{"formula": "tetragonal Rb₂NbO₃F", "sg": "I4mm, #107", "case": "(100)-oriented surface, film thickness 10.0 Å", "xc": "GAM", "remark": "doubtful: it includes the strain energy of another functional's geometry", "surface energy [J/m^2]": 0.48}
{"formula": "tetragonal HfTa₄Ir₅", "sg": "P4/mmm, #123", "xc": "PET-OMat-S (machine-learned potential)", "cell volume per atom [Å^3/atom]": 16.4}